With r²SCAN+rVV10, we obtain for a-TiO₂–HfO₂ (55 mol% TiO₂, 45 mol% HfO₂) (remark: a learned potential made the glass) a density ρ of 6.704 g/cm^3, a modulus of elasticity in tension of 143 GPa, an avg. CN of cations of 6.17, a mean bond length of 2.033 angstrom and a formation energy of -3.50 eV atom⁻¹. With r²SCAN+rVV10, we obtain for a-As₁₅Sb₃₀Te₃₁S₂₄ (at.%) (remark: a learned potential made the glass) a density ρ of 5.125 g/cm^3, a modulus of elasticity in tension of 21.0 GPa, an average coordination number of 2.58, a mean bond length of 2.669 angstrom and a formation energy of -0.0410 eV atom⁻¹. Calculations on a-TiO₂–SiO₂ (86 mol% TiO₂, 14 mol% SiO₂) with r²SCAN with HSE06's shift (remark: a learned potential made the glass) yield a theoretical E_g (Tauc) of 3.99 eV and an index of refraction (n) for 633 nm light of 2.288. Calculations on a-Ge₂₄Sb₄₆Se₃₀ (at.%) with r²SCAN with HSE06's shift (remark: a learned potential made the glass) yield an index of refraction (n) for 1550 nm light of 4.756. Calculations on a-SiO₂–B₂O₃–GeO₂ (65.9 mol% SiO₂, 13.6 mol% B₂O₃, 20.5 mol% GeO₂) with r²SCAN+rVV10 (remark: a learned potential made the glass) yield a density ρ of 2.467 g/cm^3, a modulus of elasticity in tension of 49.5 GPa, an avg. CN of cations of 3.75, a mean bond length of 1.596 angstrom and a formation energy of -2.63 eV atom⁻¹. Calculations on a-Ge₁₀Sb₆₀Te₉S₂₁ (at.%) with r²SCAN with HSE06's shift (remark: a learned potential made the glass; this method failed a lab check: Tauc gap, between like materials) yield a theoretical E_g (Tauc) of 0.375 eV. With r²SCAN, we obtain for a-ZnO–In₂O₃–SiO₂ (73.3 mol% ZnO, 11.1 mol% In₂O₃, 15.6 mol% SiO₂) (remark: a learned potential made the glass) a DC dielectric constant of 12.1. With r²SCAN with HSE06's shift, we obtain for a-As₂₃Se₇₇ (at.%) (remark: a learned potential made the glass) an index of refraction (n) for 1550 nm light of 2.703. With r²SCAN with HSE06's shift, we obtain for amorphous Ga27Ge18Se55 (remark: a learned potential made the glass) an index of refraction (n) for 1550 nm light of 2.880. Calculations on amorphous As24Ge11.5Si10S54.5 with HSE (remark: a learned potential made the glass) yield a theoretical electronic band gap ignoring tail states of 2.71 eV. With r²SCAN+rVV10, we obtain for amorphous Si50B35Al15 oxide (remark: a learned potential made the glass) a density ρ of 2.149 g/cm^3, a modulus of elasticity in tension of 55.8 GPa, an avg. CN of cations of 3.66, a mean bond length of 1.566 angstrom and a formation energy of -2.83 eV atom⁻¹. With r²SCAN with HSE06's shift, we obtain for a-SiO₂–B₂O₃–Al₂O₃–CaO (77.5 mol% SiO₂, 11 mol% B₂O₃, 4.6 mol% Al₂O₃, 6.9 mol% CaO) (remark: a learned potential made the glass) a theoretical E_g (Tauc) of 7.26 eV and an index of refraction (n) for 633 nm light of 1.506.